S3 Se1 Ta1 W1, P-on-S substitution (site 1 of 3) in a sheet, 1 in 18; HSE06 (remark: doubtful); electron work function: 5.73 eV
Ga4 Pd1 Pt1 Sc2 (Amm2), (010) surface plane, 6.3 Å film; PBEsol; electron work function: 4.42 eV